crystal  system  method  remark  result
O interstitial at the asymmetric Σ17 (1 5̄ 5)/(7̄ 1̄ 1) grain boundary in bcc Mo (misorientation 61.9°)  site 7 of 60, sorted from most to least stable with an ML potential, 0.71 solute atoms nm⁻²  LAK + Landauer transport  the same calculation in r2SCAN missed its lab check on pure metals' clean boundaries; the solute changed the boundary's structure  increase in resistance-area product over the clean boundary 0.080 fΩ m²; Sharvin-corrected specific resistance 1.10 fΩ m²; mean electron reflection probability for incidence from the (1 5̄ 5) grain 55.0 %; mean electron reflection probability for incidence from the (7̄ 1̄ 1) grain 57.5 %; area-normalised Landauer conductance, G/A 0.5093 ×10¹⁵ S/m²
O at the Σ19 (331)[1-10] symmetric tilt grain boundary in fcc Cu  at interstitial sites, 3.59 atoms nm⁻² of solute  LAK + Landauer transport  the same calculation in r2SCAN missed its lab check on pure metals' clean boundaries; the solute changed the boundary's structure; may not be converged  increase in resistance-area product over the clean boundary 0.151 fΩ m²; Sharvin-corrected specific resistance 0.415 fΩ m²; ⟨R⟩, average electron reflection probability 32.4 %; area-normalised Landauer conductance, G/A 0.7811 ×10¹⁵ S/m²
W-decorated (101̄2)[12̄10] symmetric tilt grain boundary in hcp Ru  occupying Ru lattice sites, 1.46 solutes per nm²  LAK + Landauer transport  the same calculation in r2SCAN missed its lab check on pure metals' clean boundaries; may not be converged  increase in resistance-area product over the clean boundary 0.004 fΩ m²; Sharvin-corrected specific resistance 0.554 fΩ m²; ⟨R⟩, average electron reflection probability 49.2 %; area-normalised Landauer conductance, G/A 0.8884 ×10¹⁵ S/m²
S at the Σ75 (3 4̄ 0)/(2 1̄1 10) 52.2° asymmetric GB in CsCl-type NiAl  minimum-energy arrangement found, solute density 3.25 atoms nm⁻²  r²SCAN + Landauer transport  this method missed its lab check on pure metals' clean boundaries; the solute changed the boundary's structure; may not be converged  increase in resistance-area product over the clean boundary 0.263 fΩ m²; Sharvin-corrected specific resistance 0.986 fΩ m²; mean electron reflection probability for incidence from the (3 4̄ 0) grain 50.2 %; mean electron reflection probability for incidence from the (2 1̄1 10) grain 50.6 %; area-normalised Landauer conductance, G/A 0.5112 ×10¹⁵ S/m²